* alpha-beryllium oxide, B_Be: HSE06 (remark: B_Be(-4) can rearrange into a lower defect; B_Be(-4) may not be converged) net spin moment (charge -4) 1 μB
* Ge3Sb2O9 (P63/m, no. 176), H_i, under the most favorable growth conditions for the defect: r2SCAN+rVV10 with HSE06 band edges formation energy with Fermi level in mid gap 0.95 eV
* β-gallium oxide (C2/m, no. 12), Hf_Ga-Ti_Ga: HSE06 net spin moment (charge +2) 0 μB, net spin moment (charge +1) 1 μB
* Y3In5S12 (P21/m), (10-1) surface, ending in half a plane of Y over InS, from the bulk band edges: r2SCAN electron affinity 4.11 eV